DFT (r2SCAN) run on Pt1 Sb2 Sc6 (P-62m) finished: Sb 5p orbital occupancy per atom = 4.1, EF-referenced center of mass of the occupied Sb 5p partial DOS = -3.44 eV
DFT (r2SCAN) run on C1 Li1 Na1 O3 (P1) finished: average Bader volume of Na = 8.4 Å^3, average Bader volume of Li = 3.1 Å^3, average Bader volume of C = 3.1 Å^3, average Bader volume of O = 16.5 Å^3
DFT (r2SCAN) run on half-Heusler MgPtSn finished: N(EF) including spin-orbit coupling = 0.42 per eV per atom
DFT (r2SCAN) run on Fe1 Sn1 Ti1 (Pnma) finished: bulk elastic modulus = 103 GPa
DFT (r2SCAN) run on B3 Mn2 (Cmcm) (remark: metallic, and in good metals electrons carry most of the heat) finished: bulk modulus divided by modulus of rigidity = 1.06, speed of sound (longitudinal) = 8.16 km/s, sound velocity vT (shear mode) = 5.27 km/s, average sound speed v_avg = 5.79 km/s, Debye temperature θD = 855 K, minimum phonon thermal conductivity = 2.6 W/mK
r2SCAN+U+rVV10 run on Cl6 K1 Mn1 Tl2 (P-1) finished: hole effective mass mh* at 14° from the b* axis = 1.1 m_e, m* of holes at 18° from the a-axis = 7.0 m_e, hole eff. mass (12° from c) = 14 m_e
DFT (r2SCAN) run on Au1 Ca1 Ge2 Pd1 (I-4m2) finished: bulk elastic modulus = 92 GPa
DFT (r2SCAN) run on B4 Ir3 Rh2 Y2 (Fmmm) finished: closest Ir–B contact distance = 2.11 Å, closest Rh–B contact distance = 2.24 Å, closest Y–B contact distance = 2.96 Å
DFT (r2SCAN) run on Li3 N3 Np1 (Pm-3m) finished: closest Li–N contact distance = 2.16 Å, closest Np–N contact distance = 2.16 Å
hybrid DFT (HSE06) run on Cu1 F6 V1 (I4/mmm) finished: largest absolute integrated magnetization in any Cu atomic sphere = 0.85 μB, largest absolute integrated magnetization in any V atomic sphere = 0.75 μB
hybrid DFT (HSE06) run on Al1 La1 O4 Sr1 (I4mm) finished: computed VBM–CBM gap = 4.56 eV
DFT (r2SCAN) run on Al2 Cu1 Sc1 (Cmcm) finished: absolute value of eQV_zz/h at the copper nucleus = 15.8 MHz, highest pure quadrupole resonance frequency of copper = 8.08 MHz, EFG Vzz (Al) = 1.26 ×10²¹ V/m², EFG asymmetry parameter η at the Al site = 0.40, absolute value of eQV_zz/h at the aluminum nucleus = 4.46 MHz, highest pure quadrupole resonance frequency of aluminum = 1.30 MHz